Computed values

## AlCuPt₂ (P4/mmm), Mn dopant on a Cu site, 1 in every 8 substituted
PBEsol+DMFT results
maximum PM-phase persistent d-shell moment: 3.742 μB
maximum equal-time d-shell moment: 3.871 μB

## GaFe₇N₂ (Fm-3m), neutral vacancy on the N sublattice, 40 atoms per supercell
PBEsol+DMFT results
maximum PM-phase persistent d-shell moment: 2.732 μB
maximum equal-time d-shell moment: 2.900 μB

## GaNi₂Pt (I-4m2), (100)-oriented surface, film thickness 3.7 Å
PBEsol+DMFT results
maximum PM-phase persistent d-shell moment: 0.525 μB
maximum equal-time d-shell moment: 1.036 μB
QP mass enhancement: 2.499

## RbCrSe2 (P-3m1), (11-20) surface, 3.8 Å film
PBEsol+DMFT results
maximum PM-phase persistent d-shell moment: 3.127 μB
maximum equal-time d-shell moment: 3.389 μB